DFT results

When rubidium hexafluororuthenate(V) (RbRuF6) (No. 166) is calculated with AM05, the largest spin moment on one atom is 1.528 μB.
We ran DFT-PBEsol on AlZnAgSe3 (No. 8) (Cm order with 71% unlike pairs) and found that its volume is 23.5 Å³/atom.
We ran PET-MAD-S 1.6 (machine-learned potential) on HgZn5SSe5 (No. 146) and found that its elastic constant C44 is 20.86 GPa, its Poisson's ratio (Hill average) is 0.315, its longitudinal speed of sound in a polycrystal is 4.057 km/s, its transverse speed of sound in a polycrystal is 2.111 km/s and its elastic Debye temperature is 246.4 K.
When Co5NiSi6 (C2/m) is calculated with MACE-MPA-0 (machine-learned potential) (remark: without LO-TO splitting), the highest zone-center phonon is 397 cm-1.